Calculated properties

monoclinic HfO2 (P21/c), Sr on Hf's site next to interstitial F, charge -3, atom: O with 3 Hf at 1.97 to 2.85 Å, 1 O at 2.39 Å, 1 F at 2.41 Å and 1 Sr at 2.41 Å, 2.4 Å from the defect | HSE06 ΔSCF on r2SCAN geometries (remark: such values missed their lab check) | core-level O 1s binding-energy shift (relative to the same site in the perfect crystal) -1.53 eV | core-level O 1s binding-energy shift (relative to the mean over O's sites in the perfect crystal) -1.79 eV
Ga-Zn-O in the amorphous phase (Ga:Zn at. ratio 1:1), O atom (of a hydroxyl; neighbours Ga at 2.05 Å (which has 3 O), Zn at 2.08 Å (4 O), Ga at 2.15 Å (5 O); H at 0.967 Å; 0.97 Å from the defect) at interstitial H (charge -1; as a hydroxyl; nearest metals Ga at 2.5 Å, Ga at 2.6 Å, Zn at 2.6 Å, Zn at 2.9 Å and Zn at 3.4 Å) | HSE06 ΔSCF on r2SCAN geometries (remark: a learned potential made the glass; metals trap two of the electrons; includes a lasting rearrangement of the glass; without the cell's charged background, about 0.2 eV higher per unit of positive charge) | core-level O 1s binding-energy shift (relative to its element's mean in the defect-free film) 1.23 eV
(111)Si/SiO2 structure, O atom (bonded to 2 Si at 1.63 to 1.64 Å with an angle of 150°; 0.0 Å from the defect's centre; 4.2 Å into the amorphous SiO2 from the interface) at an O dangling bond (backed by one Si) (charge +1; 4.2 Å into the amorphous SiO2 from the interface) in a stack | PBEsol ΔSCF on HSE06 geometries (remark: atoms' shifts narrowly missed their lab check; one small model of the interface; atoms move off their sites; the defect has rebonded away from its first site; a final state kept from drawing electrons into an empty level; not converged with the cell's size) | core-level O 1s binding-energy shift (relative to the mean line inside the amorphous SiO2 without the defect) 0.07 eV | initial-state part of the O 1s shift (relative to the mean line inside the amorphous SiO2 without the defect) 0.39 eV
Ga-Zn-O in the amorphous phase (Ga:Zn at. ratio 2:1), O atom (neighbours Ga at 1.87 Å (which has 4 O), Ga at 1.89 Å (4 O), Ga at 2.15 Å (5 O)), non-defective cell, melt-quench realization 5 | HSE06 ΔSCF on r2SCAN geometries (remark: not checked against measurements; a learned potential made the glass) | core-level O 1s binding-energy shift (relative to its element's mean in the defect-free film) -0.11 eV
In-Zn-O in the amorphous phase (In:Zn at. ratio 2:1), O atom (neighbours Zn at 1.98 Å (which has 4 O), Zn at 2.00 Å (4 O), Zn at 2.16 Å (4 O), In at 2.20 Å (5 O); 1.61 Å from the defect) at an O vacancy (charge +2; the missing O was bonded to 1 In and 3 Zn; nearest metals Zn at 1.8 Å, Zn at 2.0 Å, In at 2.7 Å, Zn at 2.7 Å and In at 3.3 Å) | HSE06 ΔSCF on r2SCAN geometries (remark: not checked against measurements; a learned potential made the glass; without the cell's charged background, about 0.2 eV higher per unit of positive charge) | core-level O 1s binding-energy shift (relative to its element's mean in the defect-free film) 0.75 eV
OH-terminated anatase TiO2(001) (4.7 terminal OH nm⁻²), O atom (in HO2; bonded to O, and to Ti of the surface; accepting an H bond from O) of the adsorbed product of the step OH* + H2O2 → OOH* + H2O, adsorption density 0.78 nm⁻² | HSE06 ΔSCF on r2SCAN+rVV10 geometries (remark: not checked against measurements; the real surface's full reconstruction is left out; the product may have lower forms; less sure, as electrons probably drifted into a level that the hole pulls down) | core-level O 1s binding-energy shift (relative to O bonded to H and O in gaseous H2O2) -2.81 eV
In-Zn-O in the amorphous phase (In:Zn at. ratio 1:5), O atom (neighbours Zn at 1.94 Å (which has 4 O), Zn at 1.99 Å (4 O), Zn at 2.10 Å (5 O), In at 2.15 Å (6 O); 3.1 Å from the defect) at an O vacancy (charge +2; the missing O was bonded to 4 Zn; nearest metals Zn at 2.2 Å, Zn at 2.2 Å, Zn at 2.3 Å, Zn at 2.6 Å and In at 2.9 Å) | HSE06 ΔSCF on r2SCAN geometries (remark: not checked against measurements; a learned potential made the glass; without the cell's charged background, about 0.2 eV higher per unit of positive charge) | core-level O 1s binding-energy shift (relative to its element's mean in the defect-free film) -0.17 eV
In-Zn-O in the amorphous phase (In:Zn at. ratio 1:3), hydroxyl's O at interstitial H (charge -1; with two electrons trapped on metals) | r2SCAN ΔSCF (remark: a learned potential made the glass; without the cell's charged background, about 0.2 eV higher per unit of positive charge; most sites may ionize in a larger cell; most sites include a lasting rearrangement of the glass; most sites are probably less stable than at charge +1) | core-level O 1s binding-energy shift (relative to its element's mean in the defect-free film, mean over 29 sites) 1.03 eV | core-level O 1s binding-energy shift (relative to its element's mean in the defect-free film, lowest of 29 sites) 0.16 eV | core-level O 1s binding-energy shift (relative to its element's mean in the defect-free film, highest of 29 sites) 1.75 eV | core-level O 1s binding-energy shift (relative to its element's mean in the defect-free film, mean over the 3 sites where it's bonded to 2 In and 1 Zn) 0.97 eV | core-level O 1s binding-energy shift (relative to its element's mean in the defect-free film, mean over the 14 sites where it's bonded to 1 In and 2 Zn) 1.04 eV | core-level O 1s binding-energy shift (relative to its element's mean in the defect-free film, mean over the 7 sites where it's bonded to 3 Zn) 1.01 eV
amorphous phase of In-Ga-Zn-O with 10:1:1 cation stoichiometry, O atom (of a hydroxyl; neighbours In at 2.19 Å (which has 6 O), In at 2.20 Å (4 O); H at 0.992 Å; 0.99 Å from the defect) at interstitial H (charge -1; as a hydroxyl; nearest metals In at 2.7 Å, In at 2.8 Å, In at 2.8 Å, In at 3.0 Å and In at 3.0 Å) | HSE06 ΔSCF on r2SCAN geometries (remark: a learned potential made the glass; metals trap two of the electrons, and in HSE06 such forms are almost never as stable as charge +1; includes a lasting rearrangement of the glass; without the cell's charged background, about 0.2 eV higher per unit of positive charge) | core-level O 1s binding-energy shift (relative to its element's mean in the defect-free film) 0.49 eV
(101) face of alpha-cristobalite SiO2 carrying 4.9 hydroxyls per square nanometre as single silanols, O atom (in C6H15O6Si; bonded to H and O; accepting an H bond from O, donating an H bond to O) of the adsorbed product of the step O-Si(OEt)3* + O3 → O-Si(OEt)2(OCHMe-OOOH)* (earlier: Si(OEt)4 binds at O-H and loses OEt as EtOH), adsorption density 0.61 nm⁻² | PBEsol ΔSCF on r2SCAN+rVV10 geometries (remark: not checked against measurements; the product may have lower forms; less sure, as electrons probably drifted into a level that the hole pulls down) | core-level O 1s binding-energy shift (relative to O bonded to O in gaseous O3) -1.68 eV
amorphous phase of In-Ga-Zn-O with 1:3:2 cation stoichiometry, O atom (neighbours Ga at 1.85 Å (which has 4 O), Ga at 1.89 Å (4 O), Ga at 1.98 Å (5 O), In at 2.49 Å (6 O); 2.43 Å from the defect) at an O vacancy (charge +2; the missing O was bonded to 1 In, 2 Ga and 1 Zn; nearest metals In at 2.0 Å, Ga at 2.3 Å, Zn at 2.4 Å, Ga at 2.4 Å and In at 2.7 Å) | LAK ΔSCF on r2SCAN geometries (remark: not checked against measurements; a learned potential made the glass; includes a lasting rearrangement of the glass; without the cell's charged background, about 0.2 eV higher per unit of positive charge) | core-level O 1s binding-energy shift (relative to its element's mean in the defect-free film) 0.84 eV
Ru(0001)-(2×2) with 0.25 ML of O in hcp sites, O atom (in C13H17HfO; bonded to C and Hf) of reacted Hf(MeCp)2Me(OMe) (split into C13H17HfO (on O) and CH3 (on Ru)), adsorption density 0.57 nm⁻² | RPBE ΔSCF on r2SCAN+rVV10 geometries (remark: not checked against measurements; other products may be lower) | core-level O 1s binding-energy shift (relative to O bonded to C and Hf in gaseous Hf(MeCp)2Me(OMe), after adding the adsorbate-free surface's work function) -0.38 eV
amorphous HfO2/amorphous InGa3Zn2O8 heterostructure, O atom (bonded to 2 Ga at 1.81 to 1.89 Å and 1 Zn at 1.92 Å; 3.8 Å from the defect's centre; 5.7 Å into the amorphous InGa3Zn2O8 from the other interface) at an O vacancy with added 2 H (charge +2; 5.9 Å into the amorphous InGa3Zn2O8 from the interface) in a stack | r2SCAN ΔSCF on HSE06 geometries (remark: atoms' shifts narrowly missed their lab check; one small model of the interface; includes a wider rearrangement of the stack; atoms move off their sites; the passivant doesn't stay bonded at the defect) | core-level O 1s binding-energy shift (relative to the mean line inside the amorphous InGa3Zn2O8 without the defect) -0.46 eV
amorphous Al2O3 on β-Ga2O3(-201), O atom (bonded to 3 Al at 1.73 to 1.87 Å; 2.4 Å from the defect's centre; 2.0 Å into the amorphous Al2O3 from the interface) at an O vacancy (charge +2; 1.0 Å into the amorphous Al2O3 from the interface) in a stack | r2SCAN ΔSCF on HSE06 geometries (remark: atoms' shifts narrowly missed their lab check; one small model of the interface; the glass has partly ordered) | core-level O 1s binding-energy shift (relative to the same atom without the defect) 1.40 eV
amorphous phase of In-Ga-Zn-O with 5:1:6 cation stoichiometry, O atom (of a hydroxyl; neighbours In at 2.17 Å (which has 5 O), Zn at 2.25 Å (5 O), In at 2.37 Å (5 O); H at 0.973 Å; 0.97 Å from the defect) at an O vacancy holding two H (charge +2; as one H on metal and a hydroxyl; the missing O was bonded to 1 In and 2 Zn; nearest metals Zn at 1.9 Å, Zn at 2.0 Å, In at 2.2 Å, Zn at 2.7 Å and Zn at 3.1 Å) | LAK ΔSCF on r2SCAN geometries (remark: a learned potential made the glass; without the cell's charged background, about 0.2 eV higher per unit of positive charge) | core-level O 1s binding-energy shift (relative to its element's mean in the defect-free film) 1.49 eV
Ga-Zn-O in the amorphous phase (Ga:Zn at. ratio 5:1), O atom (neighbours Ga at 1.89 Å (which has 4 O), Ga at 1.92 Å (5 O), Zn at 1.92 Å (4 O); H at 2.25 Å; 2.25 Å from the defect) at interstitial H (charge -1; as H on metal; nearest metals Ga at 1.6 Å, Ga at 1.7 Å, Ga at 2.8 Å, Ga at 3.0 Å and Ga at 3.1 Å) | r2SCAN ΔSCF (remark: not checked against measurements; a learned potential made the glass; usually not the lowest form at this charge; without the cell's charged background, about 0.2 eV higher per unit of positive charge) | core-level O 1s binding-energy shift (relative to its element's mean in the defect-free film) -0.93 eV
rhombohedral LaAlO3 (R-3c), Hf–vacancy defect pair (Hf_Al–Vac_Al), charge -2, atom: O with 1 Al at 1.80 Å and 4 La at 2.38 to 2.73 Å, 2.1 Å from the defect | r2SCAN ΔSCF (remark: such values missed their lab check) | core-level O 1s binding-energy shift (relative to the perfect crystal) -1.13 eV | initial-state part of the O 1s shift (relative to the perfect crystal) -0.95 eV | final-state (screening) part of the O 1s shift (relative to the perfect crystal) -0.18 eV